Simulation summary

Task: estimate the PBE0-D3(BJ)//ωB97X-D3(BJ) result for gaseous IrF(CO)⁺ (doublet, cation of: carbonylfluoroiridium).
Answer: electronic spin-state splitting E_quartet − E_doublet 0.21 eV

Task: estimate the ωB97M-V//ωB97X-D3(BJ) result for gaseous Cr(CO)4⁻ (doublet, anion of: tetracarbonylchromium).
Answer: electronic spin-state splitting E_quartet − E_doublet 0.25 eV

Q: What does r²SCAN-D4//ωB97X-D3(BJ) give for gaseous MoCpH(CO)⁺ (doublet, cation of: carbonyl(cyclopentadienyl)hydridomolybdenum)?
A: The electronic spin-state splitting E_quartet − E_doublet is 0.24 eV.

Task: estimate the r²SCAN-D4//ωB97X-D3(BJ) result for gaseous TiCl2(NH3)⁻ (doublet, anion of: amminedichlorotitanium) (remark: a ground state's spin is unsure).
Answer: electronic spin-state splitting E_quartet − E_doublet 0.06 eV

Task: estimate the B2GP-PLYP-D3(BJ)//ωB97X-D3(BJ) result for gaseous RuO2F2⁻ (doublet, anion of: difluorodioxoruthenium).
Answer: electronic spin-state splitting E_quartet − E_doublet 0.29 eV

Q: What does PBE0-D3(BJ)//ωB97X-D3(BJ) give for gaseous Ni(O2CH)2⁺ (doublet, cation of: bis(formato)nickel)?
A: The electronic spin-state splitting E_quartet − E_doublet is 0.73 eV.

Task: estimate the B2GP-PLYP-D3(BJ)//ωB97X-D3(BJ) result for gaseous Re(OH)4 (name: tetrahydroxorhenium).
Answer: electronic spin-state splitting E_quartet − E_doublet 0.35 eV

Task: estimate the r²SCAN-D4//ωB97X-D3(BJ) result for gaseous RuO2Cl2⁻ (doublet, anion of: dichlorodioxoruthenium).
Answer: electronic spin-state splitting E_quartet − E_doublet 0.15 eV

Task: estimate the r²SCAN-D4//ωB97X-D3(BJ) result for gaseous ReOCl⁻ (doublet, anion of: chlorooxorhenium).
Answer: electronic spin-state splitting E_quartet − E_doublet 0.39 eV

Q: What does r²SCAN-D4//ωB97X-D3(BJ) give for gaseous Rh(hfac)⁻ (doublet, anion of: (hexafluoroacetylacetonato)rhodium)?
A: The electronic spin-state splitting E_quartet − E_doublet is 0.60 eV.

Q: What does PBE0-D3(BJ)//ωB97X-D3(BJ) give for gaseous Os(OH)3 (name: trihydroxoosmium)?
A: The electronic spin-state splitting E_quartet − E_doublet is 0.42 eV.

Task: estimate the PBE0-D3(BJ)//ωB97X-D3(BJ) result for gaseous MoOClI⁻ (doublet, anion of: chloroiodooxomolybdenum).
Answer: electronic spin-state splitting E_quartet − E_doublet 0.09 eV

Q: What does ωB97M-V//ωB97X-D3(BJ) give for gaseous MnH(CO)3⁻ (doublet, anion of: tricarbonylhydridomanganese) (remark: spin-contaminated)?
A: The electronic spin-state splitting E_quartet − E_doublet is 0.28 eV.

Task: estimate the ωB97M-V//ωB97X-D3(BJ) result for gaseous FeI(CO)3 (name: tricarbonyliodoiron) (remark: a ground state's spin is unsure).
Answer: electronic spin-state splitting E_quartet − E_doublet -0.02 eV

Q: What does B2GP-PLYP-D3(BJ)//ωB97X-D3(BJ) give for gaseous OsOCl2⁻ (doublet, anion of: dichlorooxoosmium)?
A: The electronic spin-state splitting E_quartet − E_doublet is 0.46 eV.

Q: What does r²SCAN-D4//ωB97X-D3(BJ) give for gaseous IrF2Cl⁻ (doublet, anion of: chlorodifluoroiridium) (remark: a ground state's spin is unsure)?
A: The electronic spin-state splitting E_quartet − E_doublet is -0.10 eV.